{"formula": "intermetallic LaY2Sc2", "sg": "P4/mbm", "xc": "AM05", "remark": "doubtful: it includes the strain energy of another functional's geometry", "formation energy [eV per atom]": 0.1}